DFT results

Within r²SCAN, Cl on O's site in beta-Ga2O3 [C2/m] (charge +1, at a 3-fold site of O, Cs symmetry) is found to have a shortest Cl–Ga bond length at the defect of 2.280 angstrom and a net integrated spin magnetization of 0 Bohr magnetons.